ωB97M-V/SMD//B3LYP-D4 gives the conversion of H2O + W(O)2(OH)(NHW(O)2(OH)) to W(O)2(OH)(NH2) + W(O)2(OH)2 in water (1 molar in pure water, molecules treated as undissociated, explicit solvent omitted) (remark: checked against only a few measurements) a Gibbs free energy change for the reaction at 25 °C of -50.4 kJ/mol and a reaction energy (electronic, no ZPE or thermal corrections) of -41.8 kJ/mol.
ωB97M-V/SMD//B3LYP-D4 predicts that the aqueous reaction H2O + H16Ge10O (SMILES [OH][Ge]12[GeH2][GeH]3[GeH2][GeH]([GeH2][GeH]([GeH2]3)[GeH2]1)[GeH2]2) → H18Ge10O2 (SMILES [OH][Ge]1([OH])[GeH2][GeH]2[GeH2][GeH]([GeH3])[GeH2][GeH]([GeH2]2)[GeH2]1) (1 molar in pure water, molecules treated as undissociated, explicit solvent omitted) (remark: checked against only a few measurements) has a Gibbs free energy change for the reaction at 25 °C of 23.5 kJ/mol and a reaction energy (electronic, no ZPE or thermal corrections) of 3.0 kJ/mol.
DLPNO-CCSD(T)/CBS//B3LYP-D4 plus ωB97M-V/SMD solvation predicts that the conversion of NH2OH and SiH2(OH)(GeH3) to SiH2(OH)(ONH2) and GeH4 in an aqueous medium (1 molar in pure water, molecules treated as undissociated, explicit solvent omitted) (remark: checked against only a few measurements) has a Gibbs free energy change for the reaction at 25 °C of -88.3 kJ/mol.
LC-ωPBE-D3(BJ)/SMD//B3LYP-D4 gives the reaction producing Hf(OH)3(OOH) plus Y(OH)3(H2O) from Y(OH)2(OHf(OH)3)(H2O) and H2O2 in aqueous medium (1 molar in pure water, molecules treated as undissociated, explicit solvent omitted) (remark: checked against only a few measurements) a Gibbs free energy change for the reaction at 25 °C of 13.3 kJ/mol.
r²SCAN-D4/SMD//B3LYP-D4 predicts that the conversion of HCl and Hf(OH)3(NH2) to NH3 and HfCl(OH)3 in an aqueous medium (1 molar in pure water, molecules treated as undissociated, explicit solvent omitted) (remark: checked against only a few measurements) has a Gibbs free energy change for the reaction at 25 °C of -116.5 kJ/mol.
ωB97M-V/SMD//B3LYP-D4 gives the aqueous reaction H2O2 + In(NH2)2(NH3)(NHIn(NH2)2(NH3)) → In(NH2)2(NH3)(OOH) + In(NH2)3(NH3) (undissociated molecules at 1 mol/L in pure water, no explicit solvent) (remark: checked against only a few measurements) a Gibbs free energy change for the reaction at 25 °C of -24.3 kJ/mol and a reaction energy (electronic, no ZPE or thermal corrections) of -6.1 kJ/mol.
ωB97M-V/C-PCM//B3LYP-D4 predicts that the conversion of H2O2 + Sn(OH)3(OSnF(OH)2) to SnF(OH)2(OOH) + Sn(OH)4 in water (1 molar in pure water, molecules treated as undissociated, explicit solvent omitted) (remark: checked against only a few measurements) has a Gibbs free energy change for the reaction at 25 °C of 19.8 kJ/mol.
LC-ωPBE-D3(BJ)/SMD//B3LYP-D4 predicts that the conversion of CH3C(O)OOH and SiF2(OH)(GeH3) to CH3COOH and SiF2(OH)(OGeH3) in an aqueous medium (1 molar in pure water, molecules treated as undissociated, explicit solvent omitted) (remark: checked against only a few measurements) has a Gibbs free energy change for the reaction at 25 °C of -469.4 kJ/mol.
ωB97M-V/SMD//B3LYP-D4 gives the aqueous reaction HF + SiF3(SiH2F) → SiH3F + SiF4 (undissociated molecules at 1 mol/L in pure water, no explicit solvent) (remark: checked against only a few measurements; the continuum hydrates HF too weakly) a Gibbs free energy change for the reaction at 25 °C of -148.4 kJ/mol and a reaction energy (electronic, no ZPE or thermal corrections) of -142.3 kJ/mol.
ωB97M-V/SMD//B3LYP-D4 predicts that the aqueous-phase reaction between SiF3(CH2SiH3) and H3PO4 giving SiF3(OP(O)(OH)2) and SiH3(CH3) (1 molar in pure water, molecules treated as undissociated, explicit solvent omitted) (remark: checked against only a few measurements) has a Gibbs free energy change for the reaction at 25 °C of -57.2 kJ/mol and a reaction energy (electronic, no ZPE or thermal corrections) of -59.3 kJ/mol.
ωB97M-V/SMD//B3LYP-D4 gives the conversion of HOCl and Ge(OH)(SiH3)3 to HCl and Ge(OH)(SiH3)2(OSiH3) in an aqueous medium (1 molar in pure water, molecules treated as undissociated, explicit solvent omitted) (remark: checked against only a few measurements) a Gibbs free energy change for the reaction at 25 °C of -355.9 kJ/mol and a reaction energy (electronic, no ZPE or thermal corrections) of -360.9 kJ/mol.
ωB97M-V/SMD//B3LYP-D4 gives the aqueous reaction HCl + Sc(OH)2(OScCl2(H2O))(H2O) → ScCl3(H2O) + Sc(OH)3(H2O) (undissociated molecules at 1 mol/L in pure water, no explicit solvent) (remark: checked against only a few measurements) a Gibbs free energy change for the reaction at 25 °C of -4.7 kJ/mol and a reaction energy (electronic, no ZPE or thermal corrections) of 8.4 kJ/mol.
LC-ωPBE-D3(BJ)/SMD//B3LYP-D4 predicts that the conversion of NH2OH and Ge(OH)3(GeH3) to Ge(OH)3(ONH2) and GeH4 in an aqueous medium (1 molar in pure water, molecules treated as undissociated, explicit solvent omitted) (remark: checked against only a few measurements) has a Gibbs free energy change for the reaction at 25 °C of 6.9 kJ/mol.
ωB97M-V/SMD//B3LYP-D4 gives the aqueous reaction NH2OH + SiH(OH)2(SiH3) → SiH(OH)2(ONH2) + SiH4 (undissociated molecules at 1 mol/L in pure water, no explicit solvent) (remark: checked against only a few measurements) a Gibbs free energy change for the reaction at 25 °C of -118.8 kJ/mol and a reaction energy (electronic, no ZPE or thermal corrections) of -116.5 kJ/mol.
LC-ωPBE-D3(BJ)/SMD//B3LYP-D4 gives the conversion of NH2OH and SiH(SiH3)2(OSiH3) to Si(ONH2)(SiH3)2(OSiH3) and H2 in an aqueous medium (1 molar in pure water, molecules treated as undissociated, explicit solvent omitted) (remark: checked against only a few measurements) a Gibbs free energy change for the reaction at 25 °C of -59.9 kJ/mol.
DLPNO-CCSD(T)/CBS//B3LYP-D4 plus ωB97M-V/SMD solvation gives the conversion of SiHF(SiH3)2 and HOCl to HCl and SiF(OH)(SiH3)2 in an aqueous medium (1 molar in pure water, molecules treated as undissociated, explicit solvent omitted) (remark: checked against only a few measurements) a Gibbs free energy change for the reaction at 25 °C of -352.9 kJ/mol.